Calculated properties

1. ordered Ga0.5Al0.5Sb0.5As0.5 (P1): TASK strong-absorption onset (α = 10 μm⁻¹) 2.585 eV, reflectance at 589 nm 29.56 %, n at 589 nm 3.376, absorption index k at 589 nm 0.152, n at 193 nm 1.484, absorption index k at 193 nm 2.701
2. Bi3CuO6(110) slab (P2/m), 12.6 Å film: r²SCAN+D4 specific surface energy 0.55 J/m²
3. In2Pd9Y (P4/mmm), copper replacing palladium (Cu(Pd)) (site 4 of 4), 1 in 18: r²SCAN+rVV10 (remark: doubtful: it includes the strain energy of another functional's geometry) ΔE_sub 0.33 eV
4. TaTi2Sb (P4/mmm): GGA-PBEsol (remark: without LO-TO splitting) maximum zone-center phonon frequency (no LO-TO splitting) 256 1/cm
5. Sb2OS2(100) slab (Cmc21), 5.8 Å film: GGA-PBEsol (remark: doubtful: the cells may differ in a second way, such as a distortion that only some of them made, so their differences needn't come from the stated change) ionisation energy 5.16 eV
6. Ta2PdSe6 (C2/m), neutral Pd-on-Se antisite (site 3 of 3), 27-atom cell, from the pure elements: r²SCAN+rVV10 defect formation enthalpy ΔH_f 1.61 eV
7. SnSi4CGe4 (I-4m2): GGA-PBEsol unit-cell edge length a 3.799 Å, c-axis length 27.45 Å
8. NiPtCo2 (P4/mmm), neutral cobalt vacancy (V(Co)), 32-atom cell, from the pure elements: r²SCAN defect formation enthalpy ΔH_f 1.68 eV
9. ordered Sn0.5Ge0.5S0.125Se0.875 (Pm), neutral tin vacancy (V(Sn)) (site 3 of 3), 32-atom cell, from the pure elements: r²SCAN+rVV10 defect formation enthalpy ΔH_f 1.82 eV
10. NiCoSrP2(100) slab (I-4m2), 7.6 Å film: LDA magnetization M 0.00 μB/atom
11. TiTeSe2 (Pm): r²SCAN+D3(BJ) atomic volume 23.2 Å³/atom
12. AlNi2 (Pnma): HSE computed bandgap energy 0.00 eV
13. ordered AlZrTe0.25Se0.75 (I4mm): r²SCAN density of states within about 0.4 eV of the Fermi energy 0.657 states/eV per atom, mixing energy relative to AlZrTe and AlZrSe in the P4/nmm structure 12.38 meV per atom
14. LaRbS2(11-20) slab (R-3m), 6.4 Å film: HSE mean nearest-neighbor separation 2.921 Å, film thickness t from the outermost nuclear positions 4.591 Å, shortest interatomic contact 2.725 Å
15. GaTi4C3 (P63/mmc): LAK density of states within about 0.4 eV of the Fermi energy 0.234 states/eV per atom
16. CuMn4Ti5(110) slab (P4/mmm), 8.4 Å film: GGA-PBEsol specific surface energy 2.56 J/m²
17. Cs2IrClBr5 (I4mm), (100) surface, 3.7 Å film: r²SCAN+D3(BJ)-ATM maximum local spin moment 0.596 μB
18. In2Si2O7 (Fd-3m), tellurium replacing silicon (Te(Si)), 1 in 8: r²SCAN unit-cell edge length a 9.594 Å, avg. dopant–NN distance (6 neighbors) 2.130 Å, atomic volume change ΔΩ/Ω_0 4.776 %
19. Se8Te3O (C2): HSE reflectance at 589 nm 51.08 %, n at 589 nm 5.445, absorption index k at 589 nm 1.728, n at 193 nm 1.167, absorption index k at 193 nm 1.596
20. AgZr4Hf(110) slab (P4/mmm), 4.4 Å film: r²SCAN WF 3.88 eV
21. Al2AgAu2Mg(10-10) slab (P-3m1), 3.9 Å film: GGA-PBEsol density of states within about 0.2 eV of the Fermi energy 0.390 states/eV per atom
22. Ni2Pt3Co(100) slab (C2/m), 6.5 Å film: HSE (remark: doubtful: it includes the strain energy of another functional's geometry) specific surface energy 1.33 J/m²
23. Al3Ni2Pd(110) slab (P4/mmm), 6.2 Å film: MACE-MPA-0 (machine-learned potential) specific surface energy 1.35 J/m²
24. ordered MnCo4Al1.5In1.5 (Pm): HSE magnetization M 1.10 μB/atom